DFT results

Q: What does r2SCAN+rVV10 give for a neutral Te atom on Si's site in biaxially strained H-covered Si(001)-(2×1), ε = −3.0% (in-plane supercell area 2.22 nm²)?
A: The average Te-host bond distance d_avg (surface atomic layer) is 2.66 Å, the avg. Te-host bond length (Te in atomic layer 2) is 2.68 Å, the mean Te–host bond length at a layer-3 site between the dimer rows is 2.65 Å, the average Te bond length to host neighbours, layer 4 (between dimer rows) is 2.66 Å, the mean Te–host bond length at a layer-4 site under a dimer row is 2.59 Å and the d_avg of the Te–host bonds with Te in atomic layer 6 is 2.62 Å.